Computed values

We ran GGA-PBE on the cadmium beryllium telluride Cd5Be3Te8 in No. 8 and found that its average electron effective mass is 0.11 m₀.